TaIrCuAl in F-43m
functional: B3PW91
computed energy gap: 1.17 eV

NiAuSn in I4/mmm
functional: r2SCAN meta-GGA
computed energy gap: 0.00 eV

NaSbS in P2<sub>1</sub>/m
functional: TASK
computed energy gap: 0.43 eV

CsBeAs in P4/nmm
functional: HSE06 hybrid DFT
computed energy gap: 1.26 eV